Simulation summary

r²SCAN+rVV10 gives cadmium bromide in R-3m (remark: without LO-TO splitting) an ω_max(Γ) of 185 cm-1.